{"formula": "ScZn2Ge", "sg": "P4/mmm", "case": "Si substituting for Ge, 1 in 8", "xc": "DFT (LDA)", "remark": "doubtful: it includes the strain energy of another functional's geometry", "energy of substitution [eV]": 0.09}
{"formula": "Sb4Te3", "sg": "R-3m, rhombohedral", "case": "vanadium substitutional on Sb (6-fold site), 1 out of 16", "xc": "r2SCANh", "remark": "doubtful: the moment doesn't fit the electron count, so bands are partly filled on this k-mesh", "total spin magnetic moment of the cell [μB]": 2.75, "max. atomic spin moment m_s [μB]": 2.594}
{"formula": "M-YTaO4", "sg": "C2/c", "case": "Ce substituting for Y, 1 in 4", "xc": "MS0", "remark": "doubtful: it includes the strain energy of another functional's geometry", "energy of substitution [eV]": 0.75}
{"formula": "InBN2", "sg": "I-42d, tetragonal", "case": "(110) surface plane, 6.3-Å-thick slab", "xc": "DFT-HSE06", "ionization potential (IP) [eV]": 5.37}
{"formula": "Sn2Ge2S3Se5", "sg": "Pm, monoclinic", "case": "2D sheet, 2 layers thick", "xc": "r2SCAN+rVV10", "remark": "doubtful", "electron affinity [eV]": 5.81}
{"formula": "CdI2-type TiTe2", "case": "Au substitutional on Ti, 1 out of 9", "xc": "rev-vdW-DF2", "density of states within about 0.4 eV of the Fermi energy [states/eV per atom]": 0.570}
{"formula": "Pt2Co5Al7", "sg": "P2/m", "xc": "DFT-r2SCAN", "calculated bandgap energy [eV]": 0.00}
{"formula": "In4AlN5", "sg": "Cm", "case": "neutral N vacancy (site 4 of 5), 30-atom cell, from the pure elements", "xc": "DFT-PBEsol", "E_form [eV]": 1.43}
{"formula": "La2PtPdP2", "sg": "Amm2, orthorhombic", "xc": "DFT-r2SCAN", "density of states within about 0.4 eV of the Fermi energy [states/eV per atom]": 0.344}
{"formula": "CsCl2", "sg": "I4/mmm, tetragonal", "case": "Ba substitutional on Cs, 1 out of 10", "xc": "DFT-r2SCAN", "total spin magnetic moment of the cell [μB]": 1, "max. atomic spin moment m_s [μB]": 0.447}
{"formula": "Cd3ZnS4", "sg": "R3m, rhombohedral", "case": "In substitutional on Zn, 1 out of 4", "xc": "DFT-r2SCAN", "remark": "doubtful", "energy of substitution [eV]": 1.17}
{"formula": "Pb4Cd2S3Se3", "sg": "C2/m, monoclinic", "xc": "DFT-r2SCAN", "E_f [eV atom⁻¹]": -0.67}